[PBEsol] Ni3Cu5In4 (space group P-3m1), (10-10) surface, 7.4 Å film: surface energy = 1.29 J/m2
[r2SCAN] Pt5Ni4, (001) film, about 8 Å thick ({210} on the underlying cubic axes), with Ir for the outermost Ni (remark: doubtful): work function = 5.22 eV